{"compound": "thermal atomic layer deposition of Mo on Mo(110) using Mo((CH3)3CN)2(N(CH3)2)2 followed by SiH4", "system": "doses: 10 Pa for 2 s then 100 Pa for 10 s, with 5 s purges", "method": "a mean-field microkinetic model on rev-vdW-DF2 (worse than guessing on published processes)", "remark": "this model missed its lab check; the model has no sink for the precursor's carbon, so any that stays limits growth; saturation is unsure, as dense layers rebuild the surface; no growth of Mo, with solid Si favoured; that may be false, as this functional puts deposition too far uphill", "net Mo GPC at 200 °C [atoms/nm²]": 0.00, "net Mo GPC at 300 °C [atoms/nm²]": 0.00, "net Mo GPC at 400 °C [atoms/nm²]": 0.00}
{"compound": "thermal ALD of Mo3Si on Si-terminated Mo3Si(110) using MoCl5, SiCl4 and H2 in sequence", "system": "doses: 10 Pa for 2 s then 100 Pa for 10 s then 100 Pa for 10 s, with 5 s purges", "method": "a mean-field microkinetic model on optB88-vdW//rev-vdW-DF2 (worse than guessing on published processes)", "remark": "this model missed its lab check; etching; that may be false, as this functional puts deposition too far uphill; the amount may depend on the film's assumed reach", "net Mo GPC at 400 °C [atoms/nm²]": -11, "net Si GPC at 400 °C [atoms/nm²]": -3.6}
{"compound": "thermal AB-cycle ALD of MoSi2 (A = MoI4, B = Si2H6) on Si-terminated tetragonal MoSi2(112)", "system": "doses: 10 Pa for 2 s then 100 Pa for 10 s, with 5 s purges", "method": "a mean-field microkinetic model on RPBE//rev-vdW-DF2 (worse than guessing on published processes)", "remark": "this model missed its lab check; growth from the precursor alone may be false; some by-products' volatility is assumed; saturation is unsure, as dense layers rebuild the surface; no growth of MoSi2; that may be false, as this functional puts deposition too far uphill; not yet steady", "net Mo GPC at 200 °C [atoms/nm²]": 0.0068, "net Si GPC at 200 °C [atoms/nm²]": 0.00}